Calculated properties

hexagonal BaIr₂Ga₉ (space group P6/mmm), Ba_Ir⁰, supercell size: 24 atoms, reference: pure elements | vdW-DF (remark: doubtful: it includes the strain energy of another functional's geometry) | ΔE_f: 9.9 eV
(11-20)-oriented rhombohedral SrCaNF surface (space group R3m), film thickness 10.8 Å | r2SCAN+SOC | E_vac − E_CBM: 1.6 eV
(100)-oriented tetragonal FeCoPt₄Ni₂ surface (space group I4/mmm), film thickness 9.5 Å | r²SCAN | calculated bandgap: 0.0 eV
TiS2 (space group I41/amd), Mn substituting for Ti, 1 in 8 | PBEsol+DMFT | largest long-lived d-shell local moment in the paramagnetic state: 3.073 μB | maximum instantaneous local moment of a d shell: 3.321 μB
Fe5Co4Ni (space group P4/m) | PBEsol+DMFT | largest long-lived d-shell local moment in the paramagnetic state: 2.301 μB | maximum instantaneous local moment of a d shell: 2.606 μB
Sc2Ni3Si (space group P63/mmc), (10-10) surface, 8.6 Å film | HSE12 | density of states within about 0.2 eV of the Fermi energy: 0.436 states/eV per atom
(001)-oriented perovskite EuCrO₃ surface, film thickness 8.0 Å | r²SCAN (remark: not the ground state) | magnetization M: 1.8 μB/atom
orthorhombic In₂Ga₂PAs₃ (space group Fmm2) | HSE06 | calculated largest eigenvalue gap in the neighborhood of the Fermi level: 0.878 eV | calculated HOMO-LUMO energy gap ΔE_HL: 0.878 eV
Mn₂GeO₄, film with its surfaces parallel to the (010) planes, thickness ~14 Å, Mg replacing the outermost Mn atoms | HSE06 (remark: doubtful) | E_vac − E_CBM: 3.2 eV
high-pressure UO₃, H_O (site 1 of 3), 1/24 substitution | r²SCAN | total spin magnetic moment of the cell: 1 μB | largest on-site spin moment: 0.804 μB
Co2AlSi2 (space group P-3m1), Ru substituting for Al, 1 in 6 | PBEsol+DMFT | largest long-lived d-shell local moment in the paramagnetic state: 0.943 μB | maximum instantaneous local moment of a d shell: 1.709 μB
tetragonal DyCu₂Si₂ (space group I4/mmm) | PBEsol | unit-cell parameter a: 3.921 Å | c-axis length: 9.921 Å | theoretical density: 7.529 g/cm^3 | avg. NN distance r_NN: 2.480 Å | closest atom–atom distance: 2.338 Å [experimental value: a = 3.965, c = 9.962 Å (ThCr2Si2 type, powder, 300 K, X-ray diffraction)]